Task: estimate the HSE06 ΔSCF on r2SCAN+rVV10 geometries result for a surface O atom (bonded to Si, and to Si of the adsorbate; 0.3 Å below the adsorbate-free surface's top heavy atom) beside the adsorbed product of the step O-Si(nPr)(OMe)2* + H → O-Si(OMe)2* + C3H8 (earlier: Si(nPr)(OMe)3 binds at O-H and loses OMe as MeOH) on α-cristobalite SiO₂(101) surface with 4.9 single silanol groups per nm² (θ = 0.61 nm⁻²) (remark: its lab check passed, but had no case like this; the product may have lower forms).
Answer: O 1s binding energy (referenced to the vacuum level of the adsorbate-free surface, calibrated to one measured line) 538.11 eV and ΔEB(O 1s) relative to the substrate line 0.16 eV